Computed values

1. clean (110) face of TiO$_{2}$ in the rutile structure, surface Ti atom (bonded to 5 O, and to C of the adsorbate; 0.9 Å below the adsorbate-free surface's top heavy atom) beside the adsorbed product of the step AlMe3 → AlMe2* + Me*, coverage 0.87 per nm²: PBEsol ΔSCF on r²SCAN+rVV10 geometries (remark: its lab check passed, but had no case like this; the product may have lower forms; less sure, as electrons probably drifted into a level that the hole pulls down; less sure for a transition metal in a compound) Ti 2p3/2 binding energy shift relative to the substrate peak -0.22 eV